Calculated properties

With r2SCAN on HSE06 geometries, we obtain for the N-Ti pair (N_O–Ti_Mg) in MgO (charge +2, spin 1/2, about C2v symmetry, nucleus: Mg with 5 O at 2.03 to 2.17 Å and 1 N at 2.18 Å, 2.18 Å from the atom with the most spin, mean of 4 alike) (remark: the isotropic part lacks core polarization) an isotropic hyperfine constant a(²⁵Mg) of 0.93 MHz and an anisotropic ²⁵Mg hyperfine coupling constant b (A∥ = a + 2b) of -0.81 MHz.